First-principles data

compound	symmetry	case	method	heat of formation [eV atom⁻¹]	measured
MoxIr1−xO2 (x = 0.75)	P42/mnm	random-alloy phase	r2SCAN+U	-1.8	-
ScxY1−xGe (x = 0.233)	Cmcm	random-alloy phase	r2SCAN	-0.9	-
Ca2Co12P7	P-6	-	r2SCAN	-0.6	-
Ca(VxRh1−x)2O4 (x = 0.75)	P21/c	random-alloy phase	r2SCAN+U	-2.5	-
Ti(Te1−xSx)2 (x = 0.2575)	P-3m1	random-alloy phase	r2SCAN+rVV10	-1.0	-
PbxCa1−xSe (x = 0.489)	Fm-3m	random-alloy phase	r2SCAN+rVV10	-1.5	-
BaNbxSn1−xO3 (x = 0.5)	Pm-3m	random-alloy phase	r2SCAN	-2.8	-
YxLa1−xOF (x = 0.5)	P4/nmm	random-alloy phase	r2SCAN	-4.2	-
ZnO2	Pa-3	-	r2SCAN	-0.9	formation enthalpy = -300 kJ/mol
Ba4Y2Fe2O11	Pmc21	-	r2SCAN+U	-2.8	-
InxGa1−xSe (x = 0.25)	R3m	random-alloy phase	r2SCAN+rVV10	-0.7	-
SrBi2O6	P-31m	-	r2SCAN	-1.5	-
stannite CuZn2GaSe4	I-42m	-	r2SCAN	-0.7	-
W0.5Ni1.5B	I4/mcm	random alloy	r2SCAN	-0.2	-
Bi2.571Sb1.429GeTe7	P-3m1	random-alloy phase	r2SCAN+rVV10	-0.2	-
MnTaTe4	C2/m	-	r2SCAN+rVV10	-0.4	-
LaLuxSc1−xO3 (x = 0.75)	Pnma	random-alloy phase	r2SCAN	-3.8	-
La2W2O9	P-1	-	r2SCAN	-3.0	formation enthalpy = -3707 kJ/mol
Sr2RhCu	R3m	-	r2SCAN+rVV10	-0.2	-
CaLu1.25Al0.75O4	Pnma	random alloy	r2SCAN	-3.4	-
Si3C	P-4m2	-	r2SCAN	0.3	-
rock-salt DySe	-	-	r2SCAN	-2.0	-
HgxZn1−xSe (x = 0.486)	F-43m	random-alloy phase	r2SCAN+rVV10	-0.5	-
rhombohedral Cs4PbBr6	-	-	r2SCAN+rVV10	-1.8	-
Cu2Cd0.2Zn0.8GeTe4	I-42m	random-alloy phase	r2SCAN+rVV10	-0.2	-
NbVO5	Pnma	-	r2SCAN	-2.7	-
Hf5Te4	I4/m	-	r2SCAN	-0.7	-
(VxMn1−x)2O5 (x = 0.75)	Pmmn	random-alloy phase	r2SCAN+rVV10	-2.2	-
CuSeF	C2/m	-	r2SCAN+rVV10	-0.9	-
GaxIr1−xAs (x = 0.867)	F-43m	random-alloy phase	r2SCAN	-0.3	-
lacunar spinel GaNb4S8	-	-	r2SCAN	-1.2	-
Ta4GaC3	P63/mmc	-	r2SCAN	-0.7	-